First-principles data

Within r²SCAN, the Pt-Li-Zn compound PtLiZn (I4mm) (lattice fixed to that of PtAuZn) is found to have a theoretical bandgap of 0.00 eV.

ordered In$_{0.5}$Ga$_{0.5}$P$_{0.75}$Sb$_{0.25}$ (Cmm2) was studied in M06-SX, where its theoretical bandgap equals 0.79 eV.

YScIn$_2$N$_4$ (yttrium scandium indium nitride) (R$\bar{3}$m) (-0.8% axial strain in the [0001] direction) was studied in HSE06, where its theoretical bandgap equals 3.13 eV.

Within r²SCAN, Mg3HgSe4 (P-43m) (+0.8% biaxial strain in the (111) plane) is found to have a theoretical bandgap of 1.74 eV.

Sn$_3$Pb$_3$S$_2$Se$_4$ (C2) was studied in TPSSh (remark: doubtful: the run may have ended in a false, metastable or unconverged electronic or spin state), where its theoretical bandgap equals 0.16 eV.

Within GGA-PBEsol, the W-Ti-Ru-Ni compound WTiRuNi (Pmmm) is found to have a theoretical bandgap of 0.00 eV.

Within SCAN, BaHfAs$_2$ (barium hafnium arsenide) (R$\bar{3}$m) is found to have a theoretical bandgap of 0.00 eV.

Within vdW-DF-C09, the La-Pt-Zn compound LaPtZn$_2$ (R3m) is found to have a theoretical bandgap of 0.00 eV.

Zn$_3$In$_2$Se$_6$ (zinc indium selenide) (R3) was studied in evGW0@r2SCAN, where its theoretical bandgap equals 2.13 eV.

CsCuSi$_2$ (cesium copper silicide) (P4$_2$/mmc) was studied in HSE06, where its theoretical bandgap equals 1.34 eV.

ordered Mg$_{0.25}$Zn$_{0.75}$S$_{0.5}$Te$_{0.5}$ (C2) (-1.6% axial strain in the [100] direction) was studied in HSE06, where its theoretical bandgap equals 2.59 eV.

BaGeTe₂ (R-3m, #166) was studied in SCAN0, where its theoretical bandgap equals 2.72 eV.